Computed values

Within HSE, a neutral aluminum-on-phosphorus antisite (site 3 of 3) in Ga5AlP3Sb3 [Pmm2] (24-atom cell) (remark: doubtful: the moment doesn't fit the electron count, so bands are partly filled on this k-mesh) is found to have a calculated width of the largest electronic gap close to E_F of 0.591 eV, a calculated HOMO-LUMO gap of 0.000 eV, a net μ_spin per cell of 1.25 Bohr magnetons and a largest single-site spin moment (m_max) of 0.250 Bohr magnetons.
Cd2ZnSeTe2 [P3m1] was studied in HISS, where its calculated width of the largest electronic gap close to E_F equals 1.280 eV and its calculated HOMO-LUMO gap equals 1.280 eV.